Calculated properties

Crystal  Method  Remark  E_a relative to separately adsorbed reactants [eV]
elementary step NH2* + O* → NH* + OH* on Rh(100)  r2SCAN+rVV10//rev-vdW-DF2  the same calculation in rev-vdW-DF2 missed its lab check; the barrier may be too low, as DFT didn't follow the whole path  0.61
elementary step C2H2* + O* → CHC* + OH* on Ir(100)  optB88-vdW//rev-vdW-DF2  the same calculation in rev-vdW-DF2 missed its lab check  1.37